{"formula": "CdBi2PbO6", "sg": "R3", "xc": "DFT (r2SCAN)", "energy separation between the two highest valence bands [eV]": 0.14}